DFT results

WC gives cubic tungstic oxide (+0.8% biaxial strain in the (110) plane) a softest optical mode frequency at q = 0 (negative if unstable) of -281.2 cm⁻¹. r2SCAN meta-GGA predicts that BaGa2H2 in P-3m1 has a softest optical mode frequency at q = 0 (negative if unstable) of 96.87 cm⁻¹.